Computed values

Crystal; Space group; Method; Remark; ΔEf [eV atom⁻¹]
strontium calcium telluride (SrCa2Te3); No. 71; SCAN+rVV10; doubtful: it includes the strain energy of another functional's geometry; -1.9
As4BiIn8N2Sb; No. 8; PBEsol; -; 0.1
Fe6Co2PtNi intermetallic; No. 99; PET-OMat-S (machine-learned potential); -; 0.0
Ta2NbAg6 intermetallic; No. 166; r2SCAN+D3(BJ)+SOC; -; 0.3
BiGdO2S; No. 8; PBEsol; -; -1.9
inverse perovskite OSnSr3; -; HSE06; -; -1.6
Fe5GeRuSi2Ti3; No. 8; LDA; doubtful: it includes the strain energy of another functional's geometry; -0.8
potassium thallium tantalum selenide (KTl2TaSe4); No. 121; MACE-MPA-0 (machine-learned potential); -; -0.8
CdMn2Br6; C2/m; r2SCAN+rVV10; -; -1.4
Sn3Ge4S3Te4; Cm; r2SCAN+rVV10; -; -0.2
C2F4Lu3Sc; No. 8; PBEsol; -; -2.4
barium gallium silicide (BaGa2Si2); No. 63; PBEsol; -; -0.4
VWAl intermetallic; No. 156; r2SCAN-L; doubtful: it includes the strain energy of another functional's geometry; -0.2
CLaMo2Si2; No. 123; HSE06; -; -0.5
MgNb2Ir3; P4/mmm; r2SCAN; -; -0.5
Cs2GeBr3Cl2I; Cm; rSCAN; doubtful: it includes the strain energy of another functional's geometry; -1.4
Ba4Pt8AsP3; C222; PBEsol; -; -0.8
Ga2Se4Te; No. 12; LDA; -; -0.4
Ti5Ru6Al intermetallic; No. 71; r2SCAN; -; -0.9
ordered Hf1.5Ti1.5Al0.25In0.75; No. 42; PBEsol; -; -0.2
tantalum nickel aluminum germanide (TaNi2AlGe2); No. 107; r2SCAN; -; -0.2
As2InP4Se12Tl; No. 1; PBEsol; -; -0.1
RhS4Sb3Se4; No. 12; HSE06+D3(BJ); doubtful: it includes the strain energy of another functional's geometry; -0.3
Br6GeScTl; No. 149; SevenNet-l3i5 (machine-learned potential); -; -1.3